Computed values

| Crystal | System | Functional | Remark | Result |
|---|---|---|---|---|
| neutral V atom interacting with a neutral Bi atom in vacuum | lowest state identified, atoms colliding head-on, vs. initial relative kinetic energy | scalar-relativistic r²SCAN | not checked against measurements; r2SCAN's free V atom has a configuration that isn't the lowest in CCSD(T); lacks spin-orbit coupling, which matters here | closest-approach distance at 1 eV 2.028 Å; closest-approach distance at 3 eV 1.918 Å; closest-approach distance at 10 eV 1.711 Å; closest-approach distance at 30 eV 1.466 Å; closest-approach distance at 100 eV 1.174 Å; closest-approach distance at 300 eV 0.902 Å |
| neutral Ta atom interacting with a neutral Ir atom in vacuum | lowest state identified, atoms colliding head-on, vs. initial relative kinetic energy | scalar-relativistic r²SCAN | not checked against measurements | closest-approach distance at 300 eV 0.984 Å; closest-approach distance at 1000 eV 0.762 Å; closest-approach distance at 3000 eV 0.580 Å |
| neutral Zn atom interacting with a neutral Bi atom in vacuum | lowest state identified, atoms colliding head-on, vs. initial relative kinetic energy | scalar-relativistic PBE0 | not checked against measurements; lacks spin-orbit coupling, which matters here | closest-approach distance at 1 eV 2.166 Å; closest-approach distance at 3 eV 1.955 Å; closest-approach distance at 10 eV 1.692 Å; closest-approach distance at 30 eV 1.436 Å; closest-approach distance at 100 eV 1.161 Å |
| an isolated pair of neutral Fe and As atoms | lowest electronic state found, head-on collision, by centre-of-mass energy | scalar-relativistic MP2 | not checked against measurements | closest-approach distance at 1 eV 1.809 Å; closest-approach distance at 3 eV 1.671 Å; closest-approach distance at 10 eV 1.478 Å; closest-approach distance at 30 eV 1.248 Å; closest-approach distance at 300 eV 0.782 Å; closest-approach distance at 1000 eV 0.550 Å |
| neutral Rb atom interacting with a neutral Mo atom in vacuum | lowest state identified, atoms colliding head-on, vs. initial relative kinetic energy | scalar-relativistic LDA | not checked against measurements | closest-approach distance at 1 eV 2.210 Å; closest-approach distance at 3 eV 1.986 Å; closest-approach distance at 10 eV 1.701 Å; closest-approach distance at 30 eV 1.445 Å; closest-approach distance at 100 eV 1.155 Å; closest-approach distance at 300 eV 0.903 Å |
| an isolated pair of neutral P and Ir atoms | lowest electronic state found, head-on collision, by centre-of-mass energy | scalar-relativistic MP2 | not checked against measurements | closest-approach distance at 1000 eV 0.581 Å |
| neutral Be atom interacting with a neutral B atom in vacuum | lowest state identified, atoms colliding head-on, vs. initial relative kinetic energy | scalar-relativistic ωB97M-V | not checked against measurements | closest-approach distance at 1 eV 1.374 Å; closest-approach distance at 3 eV 1.245 Å; closest-approach distance at 10 eV 1.015 Å; closest-approach distance at 30 eV 0.718 Å; closest-approach distance at 100 eV 0.4472 Å; closest-approach distance at 300 eV 0.2817 Å |
| an isolated pair of neutral Si and Os atoms | lowest electronic state found, head-on collision, by centre-of-mass energy | scalar-relativistic MP2 | not checked against measurements; lacks spin-orbit coupling, which matters here | closest-approach distance at 1 eV 1.641 Å; closest-approach distance at 3 eV 1.588 Å; closest-approach distance at 10 eV 1.464 Å; closest-approach distance at 30 eV 1.278 Å; closest-approach distance at 100 eV 1.030 Å; closest-approach distance at 300 eV 0.801 Å |
| neutral Sc atom interacting with a neutral Ba atom in vacuum | lowest state identified, atoms colliding head-on, vs. initial relative kinetic energy | scalar-relativistic Hartree-Fock | not checked against measurements | closest-approach distance at 3000 eV 0.4286 Å |
| neutral Fe atom interacting with a neutral Br atom in vacuum | lowest state identified, atoms colliding head-on, vs. initial relative kinetic energy | scalar-relativistic ωB97M-V | not checked against measurements | closest-approach distance at 1000 eV 0.566 Å; closest-approach distance at 3000 eV 0.3929 Å |
| neutral Zn atom interacting with a neutral Ag atom in vacuum | lowest state identified, atoms colliding head-on, vs. initial relative kinetic energy | scalar-relativistic ωB97M-V | not checked against measurements | closest-approach distance at 1000 eV 0.619 Å; closest-approach distance at 3000 eV 0.4484 Å |
| neutral V atom interacting with a neutral Sr atom in vacuum | lowest state identified, atoms colliding head-on, vs. initial relative kinetic energy | scalar-relativistic ωB97M-V | not checked against measurements | closest-approach distance at 1000 eV 0.571 Å; closest-approach distance at 3000 eV 0.3924 Å |
| neutral Be atom interacting with a neutral Tc atom in vacuum | lowest state identified, atoms colliding head-on, vs. initial relative kinetic energy | scalar-relativistic Hartree-Fock | not checked against measurements | closest-approach distance at 1 eV 1.967 Å; closest-approach distance at 3 eV 1.637 Å; closest-approach distance at 10 eV 1.284 Å; closest-approach distance at 30 eV 1.025 Å; closest-approach distance at 100 eV 0.766 Å; closest-approach distance at 300 eV 0.546 Å |
| neutral Be atom interacting with a neutral Zn atom in vacuum | lowest state identified, atoms colliding head-on, vs. initial relative kinetic energy | scalar-relativistic ωB97M-V | not checked against measurements | closest-approach distance at 1000 eV 0.2985 Å; closest-approach distance at 3000 eV 0.1814 Å |
| neutral B atom interacting with a neutral Hg atom in vacuum | lowest state identified, atoms colliding head-on, vs. initial relative kinetic energy | scalar-relativistic CCSD(T) | not checked against measurements | closest-approach distance at 1 eV 1.812 Å; closest-approach distance at 3 eV 1.621 Å; closest-approach distance at 10 eV 1.369 Å; closest-approach distance at 30 eV 1.120 Å; closest-approach distance at 100 eV 0.859 Å; closest-approach distance at 300 eV 0.645 Å |
| neutral Ge atom interacting with a neutral Cd atom in vacuum | lowest state identified, atoms colliding head-on, vs. initial relative kinetic energy | scalar-relativistic PBE0 | not checked against measurements | closest-approach distance at 1000 eV 0.636 Å; closest-approach distance at 3000 eV 0.4585 Å |
| neutral Xe atom interacting with a neutral Hg atom in vacuum | lowest state identified, atoms colliding head-on, vs. initial relative kinetic energy | scalar-relativistic PBE0 | not checked against measurements | closest-approach distance at 1 eV 2.722 Å; closest-approach distance at 3 eV 2.346 Å; closest-approach distance at 10 eV 1.953 Å; closest-approach distance at 30 eV 1.629 Å; closest-approach distance at 100 eV 1.309 Å; closest-approach distance at 300 eV 1.048 Å |
| an isolated pair of neutral Si and Ta atoms | lowest electronic state found, head-on collision, by centre-of-mass energy | scalar-relativistic MP2 | not checked against measurements; lacks spin-orbit coupling, which matters here; less sure, as one determinant describes the pair poorly | closest-approach distance at 1 eV 1.759 Å; closest-approach distance at 3 eV 1.684 Å |
| neutral Al atom interacting with a neutral K atom in vacuum | lowest state identified, atoms colliding head-on, vs. initial relative kinetic energy | scalar-relativistic r²SCAN | not checked against measurements | closest-approach distance at 1 eV 2.216 Å; closest-approach distance at 3 eV 1.926 Å; closest-approach distance at 10 eV 1.555 Å; closest-approach distance at 30 eV 1.252 Å; closest-approach distance at 100 eV 0.936 Å; closest-approach distance at 300 eV 0.642 Å |
| an isolated pair of neutral Y and Rh atoms | lowest electronic state found, head-on collision, by centre-of-mass energy | scalar-relativistic MP2 | not checked against measurements | closest-approach distance at 100 eV 1.115 Å; closest-approach distance at 300 eV 0.904 Å; closest-approach distance at 3000 eV 0.4754 Å |
| neutral Li atom interacting with a neutral Ta atom in vacuum | lowest state identified, atoms colliding head-on, vs. initial relative kinetic energy | scalar-relativistic CCSD(T) | not checked against measurements; lacks spin-orbit coupling, which matters here | closest-approach distance at 1 eV 1.825 Å; closest-approach distance at 3 eV 1.572 Å; closest-approach distance at 10 eV 1.246 Å; closest-approach distance at 30 eV 0.999 Å; closest-approach distance at 100 eV 0.740 Å |
| neutral C atom interacting with a neutral Ti atom in vacuum | lowest state identified, atoms colliding head-on, vs. initial relative kinetic energy | scalar-relativistic CCSD(T) | not checked against measurements | closest-approach distance at 1 eV 1.243 Å; closest-approach distance at 3 eV 1.189 Å; closest-approach distance at 10 eV 1.072 Å; closest-approach distance at 30 eV 0.914 Å; closest-approach distance at 100 eV 0.712 Å; closest-approach distance at 300 eV 0.524 Å |
| neutral O atom interacting with a neutral Te atom in vacuum | lowest state identified, atoms colliding head-on, vs. initial relative kinetic energy | scalar-relativistic PBE0 | not checked against measurements | closest-approach distance at 1000 eV 0.4725 Å; closest-approach distance at 3000 eV 0.3052 Å |
| neutral Li atom interacting with a neutral Ru atom in vacuum | lowest state identified, atoms colliding head-on, vs. initial relative kinetic energy | scalar-relativistic MP2 | not checked against measurements | closest-approach distance at 1 eV 1.608 Å; closest-approach distance at 3 eV 1.427 Å; closest-approach distance at 10 eV 1.160 Å; closest-approach distance at 30 eV 0.941 Å; closest-approach distance at 100 eV 0.700 Å; closest-approach distance at 300 eV 0.498 Å |
| neutral In atom interacting with a neutral W atom in vacuum | lowest state identified, atoms colliding head-on, vs. initial relative kinetic energy | scalar-relativistic CCSD(T) | not checked against measurements | closest-approach distance at 300 eV 0.979 Å |
| an isolated pair of neutral H and Te atoms | lowest electronic state found, head-on collision, by centre-of-mass energy | scalar-relativistic Hartree-Fock | not checked against measurements | closest-approach distance at 1000 eV 0.2064 Å; closest-approach distance at 3000 eV 0.1102 Å |
| neutral Ca atom interacting with a neutral W atom in vacuum | lowest state identified, atoms colliding head-on, vs. initial relative kinetic energy | scalar-relativistic CCSD(T) | not checked against measurements; lacks spin-orbit coupling, which matters here | closest-approach distance at 1 eV 2.212 Å; closest-approach distance at 10 eV 1.602 Å; closest-approach distance at 30 eV 1.358 Å; closest-approach distance at 100 eV 1.077 Å |
| neutral Co atom interacting with a neutral Xe atom in vacuum | lowest state identified, atoms colliding head-on, vs. initial relative kinetic energy | scalar-relativistic CCSD(T) | not checked against measurements | closest-approach distance at 10 eV 1.651 Å; closest-approach distance at 30 eV 1.389 Å |
| neutral Ca atom interacting with a neutral Br atom in vacuum | lowest state identified, atoms colliding head-on, vs. initial relative kinetic energy | scalar-relativistic PBE0 | not checked against measurements | closest-approach distance at 1 eV 1.891 Å; closest-approach distance at 3 eV 1.811 Å; closest-approach distance at 10 eV 1.631 Å; closest-approach distance at 30 eV 1.379 Å; closest-approach distance at 100 eV 1.060 Å; closest-approach distance at 300 eV 0.793 Å |
| neutral Fe atom interacting with a neutral Bi atom in vacuum | lowest state identified, atoms colliding head-on, vs. initial relative kinetic energy | scalar-relativistic Hartree-Fock | not checked against measurements | closest-approach distance at 1000 eV 0.666 Å; closest-approach distance at 3000 eV 0.4849 Å |
| neutral Sr atom interacting with a neutral Re atom in vacuum | lowest state identified, atoms colliding head-on, vs. initial relative kinetic energy | scalar-relativistic r²SCAN | not checked against measurements; lacks spin-orbit coupling, which matters here | closest-approach distance at 1 eV 2.057 Å; closest-approach distance at 3 eV 1.903 Å; closest-approach distance at 10 eV 1.675 Å; closest-approach distance at 30 eV 1.444 Å; closest-approach distance at 100 eV 1.179 Å |
| an isolated pair of neutral Y and Hg atoms | lowest electronic state found, head-on collision, by centre-of-mass energy | scalar-relativistic Hartree-Fock | not checked against measurements | closest-approach distance at 1000 eV 0.729 Å; closest-approach distance at 3000 eV 0.530 Å |